Computed values

TiV2Cr2 (Cmcm) by r²SCAN => volume per atom 13.8 Å³ per atom